Compound	Space group	Theory	Remark	Energy of formation [eV per atom]
HfSeTe	No. 8	vdW-DF-cx	doubtful: it includes the strain energy of another functional's geometry	-1.11
Al4As4CdSe	No. 160	LAK	doubtful: it includes the strain energy of another functional's geometry	-0.61
MgZr3Pt2PdIn2	Amm2	SevenNet-0 (machine-learned potential)	-	-0.75
InSnZn	No. 216	MACE-MPA-0 (machine-learned potential)	-	0.05
B4Co3Fe	No. 8	LDA	doubtful: it includes the strain energy of another functional's geometry	-0.50
Ag4Al2Mg	No. 166	r2SCAN	-	-0.04
LaAgPb	P63mc	HSE06	doubtful: it includes the strain energy of another functional's geometry	-0.64
Pb4S2Se	No. 12	PBEsol	-	-0.36
HgPb2Se3SnTe	No. 6	r2SCAN	-	-0.42
NbMoS2Se2	C2/m	vdW-DF-cx	doubtful: it includes the strain energy of another functional's geometry	-0.98
PdS2V	No. 187	PBEsol	-	-0.82
Hf2P2Pd	No. 194	r2SCAN	-	-1.13
As2CdGeRb	No. 2	r2SCAN	-	-0.41
K6ZnCdH10	I-42m	PBEsol+D3	-	-0.34
IrPdPtAgO6	R3	r2SCAN	-	-0.42
CsS2Sc	No. 160	HSE06	-	-1.88
F12Hg2MnTc	No. 12	LDA	doubtful: it includes the strain energy of another functional's geometry	-2.15
FeCo8	I4/mmm	optPBE-vdW	doubtful: it includes the strain energy of another functional's geometry	0.03
Ga4ScTi2	No. 139	r²SCAN+SOC	doubtful: it includes the strain energy of another functional's geometry	-0.58
HfZr3SiC2	Cmcm	PET-MAD-S 1.6 (machine-learned potential)	-	-0.94
Mg2O4Sn	No. 55	r2SCAN	-	-2.47
Co6NiPt2	No. 12	PBEsol	-	-0.04
AgGa2NaSe4	No. 82	MACE-MPA-0 (machine-learned potential)	-	-0.66
CuInSn	No. 166	PBEsol	-	-0.03
Au3Hf2PtZr2	No. 107	PBEsol	-	-0.65
AgCo4NbTi2	No. 10	r2SCAN	doubtful	-0.14
BiGaSr	No. 62	HSE06	doubtful: it includes the strain energy of another functional's geometry	-0.63
SnGe2SeTe2	Cm	PET-OMat-S (machine-learned potential)	-	-0.21
MgHgSe2	Cm	LDA	doubtful: it includes the strain energy of another functional's geometry	-0.70
Co2Hf3Rh	No. 123	r2SCAN	-	-0.58
Se5V	No. 63	MACE-MPA-0 (machine-learned potential)	doubtful: it includes the strain energy of another functional's geometry	-0.32
c-Zr3N4	I-43d	PBEsol	-	-1.73